Ni3 Pb4 Pd1 Pt4 (space group I4mm, #107), under biaxial strain of -3% in the (100) plane by DFT-r2SCAN => density of states within about 0.4 eV of the Fermi level 0.678 states/eV per atom, energy relative to the unstrained cell 12.79 meV/atom, mean in-plane stress, positive in tension -4.410 GPa
Au5 Mg3 Pd1 Zn3 (space group Imm2, #44), +1.5% strain applied along the [100] axis by HSEsol => density of states within about 0.4 eV of the Fermi level 0.226 states/eV per atom
Cu3 Mo2 Pt6 W1 (space group Cmmm, #65), under biaxial strain of -1% in the (001) plane by DFT-PBEsol => density of states within about 0.4 eV of the Fermi level 0.537 states/eV per atom, energy relative to the unstrained cell 3.263 meV/atom, mean in-plane stress, positive in tension -3.830 GPa
Ag1 Gd1 Mg2 (space group I4/mmm, #139), at 4.5 GPa by DFT-r2SCAN => density of states within about 0.4 eV of the Fermi level 0.401 states/eV per atom, largest spin moment on one atom 7.042 μB
triclinic C6H12AgN2O8 (space group P-1) by rev-vdW-DF2 (remark: doubtful: the average over energy may be far from the value at the Fermi level itself, and can even change the other way) => density of states within about 0.4 eV of the Fermi level 0.097 states/eV per atom
As1 Sb2 Te1 (space group C2/m, #12) by DFT-PBEsol => density of states within about 0.4 eV of the Fermi level 0.558 states/eV per atom
CrS<sub>2</sub> (chromium disulfide) (space group C2/m, #12), keeping the TiS<sub>2</sub> lattice by r2SCAN+rVV10 => density of states within about 0.4 eV of the Fermi level 0.610 states/eV per atom, spin polarisation near the Fermi level 70.10 %, largest spin moment on one atom 2.715 μB
HfSnSe2Te2 (space group Pm), -3% biaxial strain in the (001) plane by r2SCAN+D3(BJ) => density of states within about 0.4 eV of the Fermi level 0.238 states/eV per atom, energy relative to the unstrained cell 18.80 meV/atom, mean in-plane stress, positive in tension -3.571 GPa
Ag1 Cu3 Hf4 In4 Mg4 (space group P-43m, #215) by optB88-vdW (remark: doubtful) => density of states within about 0.4 eV of the Fermi level 0.436 states/eV per atom
Ag4 Sc1 Sr2 Y1 Zn4 (space group C2/m, #12), shear strain of +2.25% between the [001] and [010] directions by r2SCAN+SOC => density of states within about 0.4 eV of the Fermi level 0.706 states/eV per atom
LuB<sub>12</sub> (lutetium dodecaboride) (space group Fm-3m, #225), keeping the NpB<sub>12</sub> lattice by DFT (LDA) => density of states within about 0.4 eV of the Fermi level 0.073 states/eV per atom
Co2 Cu1 Nb1 Ti1 (space group P4<sub>2</sub>/mnm, #136) by DFT-PBEsol => density of states within about 0.4 eV of the Fermi level 0.874 states/eV per atom, shear modulus (Hill average) 57.44 GPa, Young's modulus (Hill average) 156.8 GPa, highest zone-centre vibration of the computed cell 310.3 cm⁻¹, energy relative to the Pmc21 order 0.049 meV/atom, Poisson's ratio (Hill average) 0.364
Ag2 Sb4 Sr3 Zn2 (space group P-3m1, #164), shear strain of +4.5% between the [1-100] and [0001] directions by BLYP => density of states within about 0.4 eV of the Fermi level 0.072 states/eV per atom
Mo2 Te8 Ti1 W1 (space group Imm2, #44), +1.2% strain applied along the [010] axis by optPBE-vdW => density of states within about 0.4 eV of the Fermi level 0.474 states/eV per atom
Cr1 Pt3 (space group I4/mmm, #139), two-up, two-down spin sequence by DFT-r2SCAN => density of states within about 0.4 eV of the Fermi level 1.084 states/eV per atom, largest spin moment on one atom 2.823 μB, energy relative to the parallel start -66.51 meV per Cr atom [experiment: Cr1 Pt3 (Pm-3m): ordered moment 2.22 μB (for Cr, 300 K, ordered alloy)]
Cu4Al (space group P213), +1% biaxial strain in the (001) plane by LAK (remark: doubtful) => density of states within about 0.4 eV of the Fermi level 0.278 states/eV per atom
CuSnF6 (space group P-31c) by mBEEF (remark: doubtful: the average over energy may be far from the value at the Fermi level itself, and can even change the other way) => density of states within about 0.4 eV of the Fermi level 0.329 states/eV per atom
Ge6 Si1 Sn7 (space group R3m, #160) by DFT (LDA) => density of states within about 0.4 eV of the Fermi level 0.087 states/eV per atom
Ba3 Ge3 Pb2 Sb1 Sr3 (space group C2, #5), (010) in-plane biaxial strain of +2%, no out-of-plane cell relaxation by WC => density of states within about 0.4 eV of the Fermi level 0.524 states/eV per atom
Mo3 S7 Se1 V1 (space group Cm, #8), keeping the TaMo<sub>3</sub>S<sub>7</sub>Se lattice by GFN1-xTB (tight binding) => density of states within about 0.4 eV of the Fermi level 0.561 states/eV per atom
In3 Pb1 Ru2 (space group Pmma, #51) by r2SCAN+SOC => density of states within about 0.4 eV of the Fermi level 0.547 states/eV per atom, energy relative to the Fmmm order 4.113 meV/atom
Co2 Pt1 Sc1 (space group P4/mmm, #123), ↑↓↑↓ spin order by DFT (LDA) => density of states within about 0.4 eV of the Fermi level 1.427 states/eV per atom, largest spin moment on one atom 0.502 μB, energy relative to the parallel start 11.58 meV per Co atom
Ga1 Mg1 Ni1 O4 (space group Imma, #74) by DFT-PBEsol => density of states within about 0.4 eV of the Fermi level 0.243 states/eV per atom, spin polarisation near the Fermi level 60.19 %, largest spin moment on one atom 0.726 μB
W18O49 (space group P2/m) by optB86b-vdW => density of states within about 0.4 eV of the Fermi level 0.190 states/eV per atom